Formula & Symmetry & System & Functional & Remark & Result \\
\hline
LaNiO3 & R-3c & +2.4% uniaxial strain along [1-100], other dimensions held & PBEsol+DMFT & - & largest long-lived d-shell local moment in the paramagnetic state 0.574 μ_B; largest instantaneous d-shell magnetic moment 1.359 μ_B; quasiparticle mass renormalization 2.728 \\
HfZr2VN4 & Cm & - & PBEsol+DMFT & - & largest long-lived d-shell local moment in the paramagnetic state 1.989 μ_B; largest instantaneous d-shell magnetic moment 2.452 μ_B \\
Ni$_2$Co$_3$ & P4/mmm, tetragonal & - & PBEsol+DMFT & - & largest long-lived d-shell local moment in the paramagnetic state 1.134 μ_B; largest instantaneous d-shell magnetic moment 1.706 μ_B; quasiparticle mass renormalization 2.571 \\
MoSn3Se8 & P-3m1 & - & PBEsol+DMFT & - & largest long-lived d-shell local moment in the paramagnetic state 1.032 μ_B; largest instantaneous d-shell magnetic moment 2.128 μ_B; quasiparticle mass renormalization 1.914 \\
W3Co4Ag & P3m1 & - & PBEsol+DMFT & - & largest long-lived d-shell local moment in the paramagnetic state 1.038 μ_B; largest instantaneous d-shell magnetic moment 1.694 μ_B; quasiparticle mass renormalization 2.016 \\
LaPdAl & Pnma & - & PBEsol+DMFT & - & largest long-lived d-shell local moment in the paramagnetic state 0.009 μ_B; largest instantaneous d-shell magnetic moment 0.755 μ_B; quasiparticle mass renormalization 1.004 \\
RhNiKCl$_6$ & P$\bar{3}$1m, trigonal & - & PBEsol+DMFT & - & largest long-lived d-shell local moment in the paramagnetic state 1.842 μ_B; largest instantaneous d-shell magnetic moment 1.882 μ_B \\
manganese aluminum (MnAl) & P4/mmm, tetragonal & -2.25% uniaxial strain along [001], other dimensions held & PBEsol+DMFT & - & largest long-lived d-shell local moment in the paramagnetic state 2.163 μ_B; largest instantaneous d-shell magnetic moment 2.690 μ_B \\
Mn$_4$MgSe$_2$Te$_3$ & I$\bar{4}$m2, tetragonal & - & PBEsol+DMFT & - & largest long-lived d-shell local moment in the paramagnetic state 4.823 μ_B; largest instantaneous d-shell magnetic moment 4.841 μ_B \\
SnPtRhSc & I$\bar{4}$m2, tetragonal & - & PBEsol+DMFT & - & largest long-lived d-shell local moment in the paramagnetic state 0.076 μ_B; largest instantaneous d-shell magnetic moment 1.161 μ_B; quasiparticle mass renormalization 1.053 \\
FeLaCN & P4/nmm, tetragonal & - & PBEsol+DMFT & - & largest long-lived d-shell local moment in the paramagnetic state 0.241 μ_B; largest instantaneous d-shell magnetic moment 1.759 μ_B; quasiparticle mass renormalization 1.419 \\
NiAgS$_2$ & P6$_3$/mmc, hexagonal & +2.25% biaxial strain in the (0001) plane & PBEsol+DMFT & - & largest long-lived d-shell local moment in the paramagnetic state 0.316 μ_B; largest instantaneous d-shell magnetic moment 1.158 μ_B; quasiparticle mass renormalization 1.412 \\
PdNa$_2$Br$_6$ & R$\bar{3}$, rhombohedral & - & PBEsol+DMFT & - & largest long-lived d-shell local moment in the paramagnetic state 0.000 μ_B; largest instantaneous d-shell magnetic moment 1.003 μ_B \\
Al$_2$Fe$_3$ & Fdd2, orthorhombic & - & PBEsol+DMFT & - & largest long-lived d-shell local moment in the paramagnetic state 1.309 μ_B; largest instantaneous d-shell magnetic moment 2.088 μ_B; quasiparticle mass renormalization 2.933 \\
GaCoNiV & F$\bar{4}$3m, cubic & on the lattice of VIrCoGa & PBEsol+DMFT & - & largest long-lived d-shell local moment in the paramagnetic state 0.637 μ_B; largest instantaneous d-shell magnetic moment 1.968 μ_B; quasiparticle mass renormalization 1.851 \\
Ni3GeTe2 & P63/mmc & - & PBEsol+DMFT & - & largest long-lived d-shell local moment in the paramagnetic state 0.081 μ_B; largest instantaneous d-shell magnetic moment 0.992 μ_B; quasiparticle mass renormalization 1.257 \\
RuFe$_2$Cr & P4mm, tetragonal & - & PBEsol+DMFT & not the ground state & largest long-lived d-shell local moment in the paramagnetic state 2.019 μ_B; largest instantaneous d-shell magnetic moment 2.479 μ_B \\
Zn$_2$CuP$_2$O$_8$ & P$\bar{1}$, triclinic & - & PBEsol+DMFT & - & largest long-lived d-shell local moment in the paramagnetic state 0.872 μ_B; largest instantaneous d-shell magnetic moment 0.942 μ_B \\
Co21Ga2B6 & Fm-3m & at 4 GPa & PBEsol+DMFT & - & largest long-lived d-shell local moment in the paramagnetic state 0.575 μ_B; largest instantaneous d-shell magnetic moment 1.597 μ_B; quasiparticle mass renormalization 1.739 \\
1T-niobium diselenide & - & - & PBEsol+DMFT & - & largest long-lived d-shell local moment in the paramagnetic state 0.166 μ_B; largest instantaneous d-shell magnetic moment 1.706 μ_B; quasiparticle mass renormalization 1.121 \\
Mo2VS6 & C2/m & - & PBEsol+DMFT & - & largest long-lived d-shell local moment in the paramagnetic state 0.417 μ_B; largest instantaneous d-shell magnetic moment 1.783 μ_B; quasiparticle mass renormalization 1.336 \\
CoSCl & C2/m & - & PBEsol+DMFT & - & largest long-lived d-shell local moment in the paramagnetic state 0.047 μ_B; largest instantaneous d-shell magnetic moment 1.308 μ_B \\
rock-salt vanadium nitride & Fm$\bar{3}$m, cubic & at 12 GPa & PBEsol+DMFT & - & largest long-lived d-shell local moment in the paramagnetic state 0.339 μ_B; largest instantaneous d-shell magnetic moment 1.755 μ_B; quasiparticle mass renormalization 1.486 \\
ScVNO & P4/mmm & - & PBEsol+DMFT & - & largest long-lived d-shell local moment in the paramagnetic state 2.760 μ_B; largest instantaneous d-shell magnetic moment 2.889 μ_B \\